First-principles data

With r2SCAN+rVV10, we obtain for a 2-atom Pt cluster on the bare ZrN(100) surface (lowest-energy flat-lying configuration) a shortest Pt-Pt distance within the cluster of 2.58 Å, a shortest distance to a surface Zr atom of 2.70 Å, a net Bader charge on the cluster of -1.65 e, a net Hirshfeld spin moment on the cluster of 0.8 μB and an adhesion energy against the free cluster frozen in this shape (positive if bound) of 7.75 eV.
Calculations on Pt_4 on α-Al2O3(0001) with 15.3 μ-OH per nm² (hydroxylated surface) (energetically best mounded or standing shape) with r2SCAN+rVV10 yield a shortest Pt-Pt distance within the cluster of 2.48 Å, a shortest distance to a surface H atom of 2.00 Å, a net Bader charge on the cluster of -0.17 e, a net Hirshfeld spin moment on the cluster of 2.0 μB and an adhesion energy against the free cluster frozen in this shape (positive if bound) of 3.43 eV.